First-principles data

With r²SCAN, we obtain for K2LiPO4 (C2/m) a hole effective mass at 19 degrees from the crystallographic c direction of 10 m₀, a hole effective mass along the b axis of 28 m₀ and an effective mass of holes at 19° to the bc-plane normal of 32 m₀.
With r²SCAN, we obtain for Na2AgAlP2 (Ibam) a hole eff. mass (c direction) of 0.22 m₀, an a-axis hole mass m_h,a of 0.47 m₀ and a hole effective mass along the b axis of 3.2 m₀.
With r²SCAN+U, we obtain for Li4Fe3TeO12 (P2) an effective mass of holes in the [10−1] direction of 4.2 m₀ and an effective mass of holes in the [101] direction of 34 m₀.
Calculations on C6H5AgN2S (P212121) with r²SCAN+rVV10 yield an a-axis hole mass m_h,a of 0.89 m₀ and a hole effective mass along the b axis of 1.4 m₀.
With r²SCAN, we obtain for TiO2-II (Pbcn) an a-axis hole mass m_h,a of 0.78 m₀, a hole eff. mass (c direction) of 3.0 m₀ and a hole effective mass along the b axis of 4.3 m₀. Experimentally, TiO2 (anatase, I41/amd) has a hole mass of 0.8 m_e (298 K) and a hole mass of 0.8 m_e.
With r²SCAN+rVV10, we obtain for K2NpBr2Cl4 (C2/m) a hole effective mass along the b axis of 12 m₀, an effective mass of holes at 6° to the a-axis of 14 m₀ and a hole effective mass m_h* at 6° from the (001) normal of 28 m₀.
Calculations on BOS (P1) with r²SCAN+rVV10 yield an effective mass of holes at 18° to the a-axis of 0.62 m₀, a hole effective mass at 19° from the normal to the ac plane of 0.74 m₀ and a hole effective mass m_h* at 4° from the (001) normal of 1.9 m₀.
With r²SCAN+rVV10, we obtain for Cs2Li2BaBr6 (C2/m) a hole effective mass along the b axis of 1.3 m₀ and a hole effective mass at 12 degrees from the crystallographic c direction of 6.1 m₀.
Calculations on ordered Mg0.5Zn0.5Se (P-4m2) with r²SCAN+rVV10 yield a basal-plane hole effective mass of 0.90 m₀ and a hole eff. mass (c direction) of 1.0 m₀.
With r²SCAN+rVV10, we obtain for LiTl3Ce2S6 (C2/m) a hole effective mass m_h* at 3° from the (001) normal of 0.51 m₀, an effective mass of holes at 3° to the a-axis of 1.6 m₀ and a hole effective mass along the b axis of 1.7 m₀.
Calculations on Sr3Ir2O9 (R-3c) with r²SCAN yield a basal-plane hole effective mass of 7.0 m₀ and a hole eff. mass (c direction) of 1.8 m₀.
Calculations on AgCrF5 (C2/m) with r²SCAN+U yield a hole effective mass along the b axis of 3.8 m₀ and an effective mass of holes at 2° to the a-axis of 21 m₀.
With r²SCAN, we obtain for Cu2CrSiS4 (I-42m) a basal-plane hole effective mass of 0.60 m₀ and a hole eff. mass (c direction) of 1.0 m₀.
Calculations on CrAmTeO6 (P-31c) with r²SCAN+U yield a basal-plane hole effective mass of 22 m₀ and a hole eff. mass (c direction) of 16 m₀.
Calculations on Ge2BrF4 (C2) with r²SCAN+rVV10 yield a hole effective mass along the b axis of 1.8 m₀, an a-axis hole mass m_h,a of 6.0 m₀ and a hole effective mass perpendicular to the ab plane of 18 m₀.
With r²SCAN, we obtain for NaMgHgF5 (C2/c) a hole effective mass at 13 degrees from the crystallographic c direction of 6.2 m₀, a hole effective mass along the b axis of 20 m₀ and an effective mass of holes at 13° to the bc-plane normal of 28 m₀.
With r²SCAN+rVV10, we obtain for AuGa5Te8 (C2) an effective mass of holes at 2° to the bc-plane normal of 0.27 m₀, a hole effective mass along the b axis of 0.69 m₀ and a hole effective mass at 2 degrees from the crystallographic c direction of 1.2 m₀.
Calculations on CaMg2AsP (P3m1) with r²SCAN yield a basal-plane hole effective mass of 1.1 m₀ and a hole eff. mass (c direction) of 0.26 m₀.
Calculations on AgCuSO4 (I-4) with r²SCAN yield a basal-plane hole effective mass of 2.4 m₀ and a hole eff. mass (c direction) of 11 m₀.
Calculations on AgGa2Te3I (Cm) with r²SCAN+rVV10 yield a hole effective mass along the b axis of 0.22 m₀, a hole eff. mass (c direction) of 1.3 m₀ and a hole effective mass along a* of 22 m₀.
Calculations on K2Zn(SeO4)2·6H2O (P21/c) with r²SCAN yield an effective mass of holes at 9° to the a-axis of 4.8 m₀, a hole effective mass m_h* at 9° from the (001) normal of 11 m₀ and a hole effective mass along the b axis of 27 m₀.
With r²SCAN+rVV10, we obtain for Tl4CeS4 (C2/m) a hole effective mass along the b axis of 0.64 m₀, an effective mass of holes at 2° to the a-axis of 1.2 m₀ and a hole effective mass m_h* at 2° from the (001) normal of 8.7 m₀.
With r²SCAN, we obtain for Sr2ScTaO6 (C2/m) a hole effective mass along the b axis of 1.7 m₀, a hole eff. mass (c direction) of 1.7 m₀ and a hole effective mass along a* of 7.4 m₀.
Calculations on BaAgScSe3 (Pnma) with r²SCAN+rVV10 yield a hole effective mass along the b axis of 0.30 m₀, a hole eff. mass (c direction) of 1.1 m₀ and an a-axis hole mass m_h,a of 1.6 m₀.
With r²SCAN, we obtain for CaCrO4 (I41/a) a basal-plane hole effective mass of 3.8 m₀ and a hole eff. mass (c direction) of 6.1 m₀.
With r²SCAN, we obtain for Na4Y3InO8 (R-3m) a basal-plane hole effective mass of 4.0 m₀ and a hole eff. mass (c direction) of 6.6 m₀.
With r²SCAN+U, we obtain for CeGdCl3 (C2/m) a hole effective mass along the b axis of 3.3 m₀, an a-axis hole mass m_h,a of 5.3 m₀ and a hole effective mass perpendicular to the ab plane of 34 m₀.
With r²SCAN+U, we obtain for Ba2AlMoO6 (I4/mmm) a basal-plane hole effective mass of 2.1 m₀ and a hole eff. mass (c direction) of 6.7 m₀.
Calculations on KCrV2O7 (P2/c) with r²SCAN+U yield a hole eff. mass (c direction) of 6.8 m₀ and a hole effective mass along the b axis of 9.1 m₀.
With r²SCAN+rVV10, we obtain for UH2I2Cl2 (C2/m) a hole effective mass along the b axis of 1.3 m₀ and an a-axis hole mass m_h,a of 17 m₀.
With r²SCAN, we obtain for La3ONSe2 (C2/m) a hole mass 8° off [10−1] of 1.6 m₀, a hole effective mass along the b axis of 1.7 m₀ and a hole effective mass m_h* at 23° from the (001) normal of 6.2 m₀.
With r²SCAN+rVV10, we obtain for BiCu3O2(SeO3)2Cl francisite a hole effective mass along the b axis of 1.1 m₀, an a-axis hole mass m_h,a of 3.2 m₀ and a hole eff. mass (c direction) of 12 m₀.